| Crystal | Space group | Method | Result |
|---|---|---|---|
| ZnAl2O4 spinel | Fd-3m | r²SCAN | mean Bader basin volume V_Bader of Zn 10.1 Å³; mean Bader basin volume V_Bader of Al 3.2 Å³; mean Bader basin volume V_Bader of O 12.4 Å³ |
| BiPd2F11 | I4/mcm | r²SCAN | mean Bader basin volume V_Bader of Bi 16.0 Å³; mean Bader basin volume V_Bader of Pd 10.5 Å³; mean Bader basin volume V_Bader of F 13.7 Å³ |
| C13H11Cl2NO2S | P-1 | r²SCAN+rVV10 | mean Bader basin volume V_Bader of C 10.4 Å³; mean Bader basin volume V_Bader of H 6.1 Å³; mean Bader basin volume V_Bader of O 17.6 Å³; mean Bader basin volume V_Bader of N 13.2 Å³; mean Bader basin volume V_Bader of S 5.8 Å³; mean Bader basin volume V_Bader of Cl 29.3 Å³ |
| Mg5PdAg4 | P4/mmm | r²SCAN | mean Bader basin volume V_Bader of Mg 6.1 Å³; mean Bader basin volume V_Bader of Pd 28.2 Å³; mean Bader basin volume V_Bader of Ag 29.2 Å³ |
| FeNi3Ga2 | P-3m1 | r²SCAN | mean Bader basin volume V_Bader of Fe 10.7 Å³; mean Bader basin volume V_Bader of Ni 12.0 Å³; mean Bader basin volume V_Bader of Ga 11.9 Å³ |
| NbVP | Pnma | r²SCAN | mean Bader basin volume V_Bader of Nb 14.2 Å³; mean Bader basin volume V_Bader of V 10.4 Å³; mean Bader basin volume V_Bader of P 17.2 Å³ |
| Pa2Np2S7 | Cm | r²SCAN | mean Bader basin volume V_Bader of Pa 19.1 Å³; mean Bader basin volume V_Bader of Np 20.2 Å³; mean Bader basin volume V_Bader of S 23.5 Å³ |
| Ba2Pt4GaSb3 | P-4m2 | r²SCAN | mean Bader basin volume V_Bader of Ba 24.9 Å³; mean Bader basin volume V_Bader of Pt 25.3 Å³; mean Bader basin volume V_Bader of Ga 16.4 Å³; mean Bader basin volume V_Bader of Sb 22.5 Å³ |
| HfNiPd | Amm2 | r²SCAN | mean Bader basin volume V_Bader of Hf 13.0 Å³; mean Bader basin volume V_Bader of Ni 14.5 Å³; mean Bader basin volume V_Bader of Pd 18.4 Å³ |
| ZrNbO4F | P222_1 | r²SCAN | mean Bader basin volume V_Bader of Zr 10.1 Å³; mean Bader basin volume V_Bader of Nb 9.4 Å³; mean Bader basin volume V_Bader of O 14.7 Å³; mean Bader basin volume V_Bader of F 14.9 Å³ |
| LaAuSi3 | P2/m | r²SCAN | mean Bader basin volume V_Bader of La 21.2 Å³; mean Bader basin volume V_Bader of Au 24.0 Å³; mean Bader basin volume V_Bader of Si 18.5 Å³ |
| C8H8AgF3N4O3S | P-1 | r²SCAN+rVV10 | mean Bader basin volume V_Bader of Ag 21.0 Å³; mean Bader basin volume V_Bader of C 8.0 Å³; mean Bader basin volume V_Bader of O 17.1 Å³; mean Bader basin volume V_Bader of N 12.7 Å³; mean Bader basin volume V_Bader of H 6.0 Å³; mean Bader basin volume V_Bader of S 4.7 Å³ |
| Ca3Mo2O7 | Cmc21 | r²SCAN+U | mean Bader basin volume V_Bader of Ca 11.8 Å³; mean Bader basin volume V_Bader of Mo 10.4 Å³; mean Bader basin volume V_Bader of O 13.7 Å³ |
| LiAgPuBr6 | P-31c | r²SCAN+U | mean Bader basin volume V_Bader of Li 4.0 Å³; mean Bader basin volume V_Bader of Ag 20.5 Å³; mean Bader basin volume V_Bader of Pu 19.3 Å³; mean Bader basin volume V_Bader of Br 36.7 Å³ |
| Mg8In3 | C2/m | r²SCAN | mean Bader basin volume V_Bader of Mg 10.9 Å³; mean Bader basin volume V_Bader of In 53.1 Å³ |
| SrCa12Ag6 | Im-3 | r²SCAN | mean Bader basin volume V_Bader of Sr 98.9 Å³; mean Bader basin volume V_Bader of Ca 21.9 Å³; mean Bader basin volume V_Bader of Ag 47.7 Å³ |
| K2TaO3F | I4mm | r²SCAN | mean Bader basin volume V_Bader of K 18.6 Å³; mean Bader basin volume V_Bader of Ta 9.2 Å³; mean Bader basin volume V_Bader of O 14.8 Å³; mean Bader basin volume V_Bader of F 15.8 Å³ |
| Ra2CoB6O12 | R-3 | r²SCAN+U | mean Bader basin volume V_Bader of Ra 26.8 Å³; mean Bader basin volume V_Bader of Co 9.6 Å³; mean Bader basin volume V_Bader of B 1.6 Å³; mean Bader basin volume V_Bader of O 14.8 Å³ |
| RbLi2AsSe4 | I-42m | r²SCAN+rVV10 | mean Bader basin volume V_Bader of Rb 25.7 Å³; mean Bader basin volume V_Bader of Li 4.4 Å³; mean Bader basin volume V_Bader of As 17.3 Å³; mean Bader basin volume V_Bader of Se 39.8 Å³ |
| SrCrTi(PO4)3 | R3c | r²SCAN+U | mean Bader basin volume V_Bader of Sr 18.8 Å³; mean Bader basin volume V_Bader of Cr 7.6 Å³; mean Bader basin volume V_Bader of Ti 6.8 Å³; mean Bader basin volume V_Bader of P 2.8 Å³; mean Bader basin volume V_Bader of O 15.8 Å³ |
| ordered Ta1.5Nb1.5Sb | Pmm2 | r²SCAN | mean Bader basin volume V_Bader of Ta 17.4 Å³; mean Bader basin volume V_Bader of Nb 16.4 Å³; mean Bader basin volume V_Bader of Sb 22.7 Å³ |
| Y2RhSi2 | P4/mbm | r²SCAN | mean Bader basin volume V_Bader of Y 15.4 Å³; mean Bader basin volume V_Bader of Rh 24.2 Å³; mean Bader basin volume V_Bader of Si 20.3 Å³ |
| KNaAl2O(AsO4)2 | Pnma | r²SCAN | mean Bader basin volume V_Bader of K 20.4 Å³; mean Bader basin volume V_Bader of Na 9.1 Å³; mean Bader basin volume V_Bader of Al 3.2 Å³; mean Bader basin volume V_Bader of As 7.6 Å³; mean Bader basin volume V_Bader of O 15.5 Å³ |
| Mg3Ru5P4 | Pm | r²SCAN | mean Bader basin volume V_Bader of Mg 5.3 Å³; mean Bader basin volume V_Bader of Ru 17.4 Å³; mean Bader basin volume V_Bader of P 16.5 Å³ |
| NiRu3As6P2 | P2/m | r²SCAN | mean Bader basin volume V_Bader of Ni 11.3 Å³; mean Bader basin volume V_Bader of Ru 15.2 Å³; mean Bader basin volume V_Bader of As 17.4 Å³; mean Bader basin volume V_Bader of P 15.8 Å³ |
| BaNiRhGe2 | I-4m2 | r²SCAN | mean Bader basin volume V_Bader of Ba 26.6 Å³; mean Bader basin volume V_Bader of Ni 14.5 Å³; mean Bader basin volume V_Bader of Rh 20.0 Å³; mean Bader basin volume V_Bader of Ge 21.8 Å³ |
| YZrSb | I4/mmm | r²SCAN+rVV10 | mean Bader basin volume V_Bader of Y 17.9 Å³; mean Bader basin volume V_Bader of Zr 20.4 Å³; mean Bader basin volume V_Bader of Sb 37.1 Å³ |
| Li3Sr3Ni4N4 | Immm | r²SCAN | mean Bader basin volume V_Bader of Li 3.8 Å³; mean Bader basin volume V_Bader of Sr 20.0 Å³; mean Bader basin volume V_Bader of Ni 23.7 Å³; mean Bader basin volume V_Bader of N 16.9 Å³ |
| Zr2Ti3Ga4 | P2_1/c | r²SCAN | mean Bader basin volume V_Bader of Zr 16.3 Å³; mean Bader basin volume V_Bader of Ti 12.0 Å³; mean Bader basin volume V_Bader of Ga 22.5 Å³ |
| InHfS2 | R-3m | r²SCAN | mean Bader basin volume V_Bader of In 33.1 Å³; mean Bader basin volume V_Bader of Hf 12.2 Å³; mean Bader basin volume V_Bader of S 26.5 Å³ |
| Cu5Mg4Te3O18 | C2/c | r²SCAN+U | mean Bader basin volume V_Bader of Cu 9.4 Å³; mean Bader basin volume V_Bader of Mg 5.0 Å³; mean Bader basin volume V_Bader of Te 8.5 Å³; mean Bader basin volume V_Bader of O 13.4 Å³ |
| Ca3Ni2In2 | Pbcm | r²SCAN | mean Bader basin volume V_Bader of Ca 15.7 Å³; mean Bader basin volume V_Bader of Ni 23.8 Å³; mean Bader basin volume V_Bader of In 35.3 Å³ |